Calculated properties

r²SCAN gives B on Si's site next to interstitial Cr in diamond cubic Si [Fd-3m] (charge +1, Cs but nearly C3v symmetry, local vibrational mode: the 2nd highest of 2) (remark: a nearby empty level may soften the modes too much) an isotope shift of the harmonic wavenumber (¹⁰B in place of ¹¹B at the defect's B) of 16.5 cm-1.

transition-state theory on r²SCAN+rVV10 predicts that the reaction N-H* + GeH4 → N-GeH3* + H2 (first ligand exchange) on β-Si3N4(0001) with 6.0 NH2 and 6.0 NH per nm² (1.50 nm² cell) (remark: this method missed its lab check on barriers) has a log10 of the rate of crossing the barrier in s⁻¹ (from the gas at 1 Torr, per free site, 100 °C) of -19.8, a log10 of the rate of crossing the barrier in s⁻¹ (from the gas at 1 Torr, per free site, 200 °C) of -15.2, a log10 of the rate of crossing the barrier in s⁻¹ (from the gas at 1 Torr, per free site, 300 °C) of -12.1, a log10 of the rate of crossing the barrier in s⁻¹ (from the gas at 1 Torr, per free site, 400 °C) of -10.0, a log10 of the rate constant of crossing the barrier in s⁻¹ (from the adsorbed state, 100 °C) of -12.8 and a log10 of the rate constant of crossing the barrier in s⁻¹ (from the adsorbed state, 200 °C) of -7.7.

r²SCAN + Kubo-Greenwood on PBEsol geometries predicts that randomly placed S atoms on Al sites in Al3Sc [Pm-3m] (2.9 per 100 lattice sites, or 4% of the Al sites, atoms at rest, averaged over directions) has a residual resistivity of 39.0 μΩ cm and a residual resistivity per defect concentration of 14 μΩ cm per % of sites.

LAK on r²SCAN geometries gives an In atom (bonded to 6 O; 3.93 Å from the defect) at interstitial H (charge -1; as H on metal; nearest metals Zn at 1.8 Å, In at 2.0 Å, Zn at 2.0 Å, Ga at 3.1 Å and Zn at 3.6 Å) in amorphous indium gallium zinc oxide with an atomic ratio of In:Ga:Zn = 1:3:2 (remark: such values missed their lab check, which had only other elements; a learned potential made the glass; usually not the lowest form at this charge; includes a lasting rearrangement of the glass) a quadrupole coupling C_Q of ¹¹⁵In of 208 MHz.

HSE06 gives a Ge vacancy near the interface of SiO2 on Si0.75Ge0.25(110) strained to Si (8.7 Å into the Si0.75Ge0.25 from interface 1, at a site bonded to 2 Ge + 2 Si) (remark: one site in one model) a net spin moment (charge state -1) of 1 μB, a shortest distance across the vacancy, Si-Ge (charge state -1) of 2.86 Å and a largest Hirshfeld spin of one atom, on Si (charge state -1) of 0.32 μB.

r²SCAN predicts that Si DB with Si_2O backbonding near the Al2O3/Si(001) interface (0.6 Å into the Si from interface 2, the lower (001) face of Si against Al2O3, total charge 0, reaction: Si-F + H2O → Si-OH + HF) (remark: one path at one site in one model; an end point may not be fully relaxed; the path dips below its end; only H's modes are counted, with one too many at the saddle; not checked against measurements) has a zero-point correction to the forward barrier (with hydrogen) of -0.040 eV, a zero-point correction to the forward barrier (with deuterium) of -0.028 eV, a zero-point correction to the reverse barrier (with hydrogen) of 0.010 eV, a zero-point correction to the reverse barrier (with deuterium) of 0.007 eV, a zero-point correction to the reaction energy (with hydrogen) of -0.050 eV and a zero-point correction to the reaction energy (with deuterium) of -0.035 eV.

HSE06 on r²SCAN geometries gives a Zn atom (bonded to 4 O; 2.60 Å from the defect) at interstitial H (charge -1; as a hydroxyl; nearest metals Zn at 2.4 Å, Zn at 2.6 Å, In at 2.7 Å, In at 2.8 Å and In at 2.8 Å) in amorphous In-Zn oxide (In:Zn = 2:1) (remark: such values missed their lab check; a learned potential made the glass; it may ionize in a larger cell; metals trap two of the electrons, and in HSE06 such forms are almost never as stable as charge +1) a quadrupole coupling C_Q of ⁶⁷Zn of -23.0 MHz.

HSE06 on r²SCAN geometries predicts that an O atom (bonded to 1 In and 2 Ga at 1.83 to 2.21 Å) in a-In-Ga-O (cation ratio In:Ga = 3:1) (defect-free, quenched sample 6) (remark: such values missed their lab check; a learned potential made the glass) has a quadrupole coupling C_Q of ¹⁷O of 6.14 MHz.

PBEsol on HSE06 geometries gives a gallium dopant on a germanium site in tetragonal germanium oxide (charge 0, spin 1/2, about Cs symmetry, nucleus: Ge with 6 O at 1.83 to 2.00 Å, 2.0 Å from the atom with the most spin) (remark: the isotropic part lacks core polarization) an isotropic ⁷³Ge hyperfine coupling a of 4.97 MHz and an axial ⁷³Ge hyperfine coupling b (A∥ = a + 2b) of 0.09 MHz.

r²SCAN+rVV10 predicts that the reaction Si-H + NH3 → Si-NH2 + H2 of one molecule with one Si-H bond in Si52N56H16 model of Si-rich a-SiN:H with 13% hydrogen content (mean over 3 typical bonds) (remark: barely checked against measurements; the glass is a bond-switching model; probably about 0.2 eV too low, to judge by coupled cluster on molecules; at some sites a higher saddle may lie on the way; at some sites it includes the molecule's move from another atom, where it may react more easily) has an activation barrier (from the molecule's lowest state beside the bond) of 1.43 eV.

DD-PBE0 on HSE06 geometries gives an aluminum dopant on a silicon site next to a sodium interstitial defect in α-quartz silicon dioxide [P3221] (charge +1, spin 1/2, about C1 symmetry, nucleus: Na with 6 O at 2.18 to 2.55 Å, part of the defect, 3.45 Å from the atom with the most spin) (remark: HSE06, which gave the structure, may spread the hole too far; the isotropic part lacks core polarization) an isotropic ²³Na hyperfine coupling a of 0.01 MHz and an axial ²³Na hyperfine coupling b (A∥ = a + 2b) of 0.40 MHz.

LAK on r²SCAN geometries gives an O atom (bonded to 2 Ga and 1 Zn; 3.29 Å from the defect) at interstitial H (charge +1; as a hydroxyl; nearest metals Ga at 2.4 Å, Zn at 2.6 Å, Zn at 2.6 Å, Ga at 2.8 Å and Zn at 3.1 Å) in amorphous indium gallium zinc oxide with an atomic ratio of In:Ga:Zn = 1:3:6 (remark: such values missed their lab check; a learned potential made the glass) a quadrupole coupling C_Q of ¹⁷O of 5.76 MHz.

HSE06 gives F on P's site in InAlP2 [P-4m2] (remark: a further charge may be stable) a highest stable charge of 2 e.

harmonic transition-state theory on r²SCAN+rVV10//rev-vdW-DF2 predicts that the reaction Ir(EtCp)(chd)* + H* → Ir(chd)* + EtCpH* on Ir(211) (EtCpH: 1-ethylcyclopentadiene, chd: 1,3-cyclohexadiene) (remark: the same calculation in rev-vdW-DF2 missed its lab check on barriers; an adsorbate's ring lies on the surface, and has nearly left its metal; close to its periodic image, so may depend on the cell's size; a lower path, on which other bonds change too, may exist; a much lower path may exist; only an estimate, as no saddle converged) has a log10 of the forward rate constant in s⁻¹ (200 °C, per site at unit coverages) of -11.4, a log10 of the forward rate constant in s⁻¹ (300 °C, per site at unit coverages) of -6.9 and a log10 of the forward rate constant in s⁻¹ (400 °C, per site at unit coverages) of -3.8.

DD-RSH-CAM gives a palladium interstitial defect in magnesium cadmium telluride Mg3CdTe4 [P-43m] (an ordered alloy) (remark: a lower state may be missing; this method missed its lab check on levels) a zero phonon line (electron capture at charge +1) of 2.52 eV, a relaxation energy (electron capture at charge +1) of 0.30 eV, a mean phonon energy (electron capture at charge +1) of 25 meV, a lower bound on the Huang Rhys factor (electron capture at charge +1) of 11.8, a classical barrier to nonradiative capture (electron capture at charge +1) of 4.16 eV and an emission peak if radiative (electron capture at charge +1) of 2.22 eV.

r²SCAN on HSE06 geometries predicts that Be on Al's site next to Sc on Al's site in wurtzite AlN [P63mc] (charge 0, spin 1/2, about C1 symmetry, nucleus: N with 3 Al at 1.88 to 1.89 Å, with the most spin) (remark: in a test radical the isotropic part was over 25% off the all-electron value) has an isotropic ¹⁴N hyperfine coupling a of 43.6 MHz and an axial ¹⁴N hyperfine coupling b (A∥ = a + 2b) of 34.5 MHz.